DFT results

crystal, space group, case, theory, remark, result
a-Ga-Zn-O (cation ratio Ga:Zn = 5:1), -, "O atom (bonded to 3 Ga; 2.80 Å from the defect) at an O vacancy with one H 2.9 Å away (charge -1; as H on metal; the missing O was bonded to 3 Ga; the metals nearest to the vacant site are Ga at 1.5 Å, Ga at 1.6 Å, Ga at 2.1 Å, Ga at 3.1 Å and Ga at 3.5 Å)", LAK on r2SCAN geometries, such values missed their lab check; a learned potential made the glass; metals trap two of the electrons, ¹⁷O quadrupole coupling constant (C_Q) 5.66 MHz
O vacancy in the interfacial region of orthorhombic HfO2(100) on amorphous SiO2, -, "3.0 Å into the orthorhombic HfO2 from interface 1, at a site bonded to 4 Hf, Fermi level at the VBM of orthorhombic HfO2, against O2 molecules", HISS, one site in one model; not checked against measurements, formation energy of the defect with charge q = +2 -2.83 eV; formation energy of the defect with charge q = +1 1.92 eV; formation energy of the defect with charge q = 0 6.79 eV; formation energy of the defect with charge q = -1 13.03 eV; formation energy of the defect with charge q = -2 19.15 eV
Ti, P6_3/mmc, substitutional La on the Ti site at the maximum of the generalized stacking fault energy (GSFE) curve for 1/3[-12-10] slip on the (10-10) plane, DFT (r2SCAN), not checked against measurements; this method probably overstates the magnetism, segregation energy at the site closest to the fault plane (negative = bound) -0.621 eV; segregation energy at the lowest-energy site near the fault (negative = bound) -0.702 eV
individual cobalt adatom on a two-monolayer pseudomorphic silver film on Mo(110), -, -, transition-state theory on r2SCAN+rVV10, not checked against measurements; a lower site may have been missed; a lower route may have been missed; probably depends on the cell's size; the added element's arrangement is assumed, hopping rate per path in the easiest direction at 25 °C 8.6e+06 s⁻¹; hopping rate per path in the easiest direction at 100 °C 1.1e+08 s⁻¹; hopping rate per path in the easiest direction at 250 °C 2.2e+09 s⁻¹; hopping rate per path in the easiest direction at 400 °C 1.1e+10 s⁻¹